Computed values

SiZnZr in Pnma, no. 62, (210) surface plane by r2SCAN meta-GGA -> surface formation energy 1.47 J/m2
O6Pa2Sr in Immm, no. 71, (031) surface plane by r2SCAN meta-GGA -> surface formation energy 0.71 J/m2
FGaO in Pmmn, no. 59, (001) surface plane by r2SCAN+rVV10 -> ionization energy (IE) calculated with a semilocal XC functional 8.33 eV, electron affinity (semilocal DFT) 4.77 eV
Sc5AgHg2 in I4/mcm by r2SCAN meta-GGA (remark: the magnetic order is undecided) -> net magnetic moment μ 0.30 μB per atom
LaPdSb in P63mc, no. 186, (10-12) surface plane by r2SCAN meta-GGA -> surface formation energy 0.87 J/m2
VO2Cl in P4/n by r2SCAN+rVV10 -> mean atomic volume 17.6 Å³ per atom
CaHg2O2 in C2/m, no. 12 by r2SCAN meta-GGA -> net magnetic moment μ 0.00 μB per atom
Hf4Te5 in P63/mmc by r2SCAN+D3 -> mean atomic volume 25.2 Å³ per atom